According to LDA on r2SCAN+rVV10 geometries, a T-phase (P42/nmc) HfO2 (101) film with 6 layers of metal ions and vacuum on both sides (3.6 × 3.6 × 5.2 Å cell setting, bare surfaces, 1 Hf replaced by Be in the 2nd cation layer and 1 O removed from the slab per 45 Å² cell) (remark: the same calculation in r2SCAN+rVV10 missed its lab check; the doped film is only metastable; the doped film is only metastable with the dopants in the middle) has a segregation energy from the film's middle (negative if favorable) of -1.581 eV per Be.